crystal & space group & case & method & result \\
\hline
In4GaAlN6 & Cm & - & optB88-vdW & reciprocal of the direction-averaged inverse hole effective mass 0.261 m0 \\
2D layered Cs3Sb2I9 & - & +2.4% biaxial strain in the (0001) plane & GGA-PBE & perpendicular strain ε⊥ along the (0001) normal -1.738 % \\